| formula | space group | theory | result |
|---|---|---|---|
| La<sub>4</sub>PdGa | C2/c | r2SCAN | 11 component of the elastic stiffness tensor in Voigt notation 66.0 GPa; 12 component of the elastic stiffness tensor in Voigt notation 21.4 GPa; 13 component of the elastic stiffness tensor in Voigt notation 20.4 GPa; 22 component of the elastic stiffness tensor in Voigt notation 52.1 GPa; 23 component of the elastic stiffness tensor in Voigt notation 24.7 GPa; 33 component of the elastic stiffness tensor in Voigt notation 58.2 GPa |
| RbYVCl<sub>6</sub> | P-31c | r²SCAN+U+rVV10 | saturation magnetisation μ_0M_s 0.13 T |
| CsCePdCl<sub>6</sub> | C2 | HSE06 | calculated direct gap E<sub>g</sub>^dir 2.77 eV |
| LaCu<sub>9</sub>Al<sub>2</sub> | I4<sub>1</sub>/amd | r2SCAN | nearest-neighbour Cu–Al distance 2.47 Å; nearest-neighbour La–Cu distance 3.21 Å |